crystal & space group & theory & density of states within about 0.2 eV of the Fermi level [states/eV per atom] & mean Fermi velocity [10⁵ m/s] \\
\hline
IrRu & I4$_1$/amd, no. 141 & rev-vdW-DF2 & 0.964 & 6.306 \\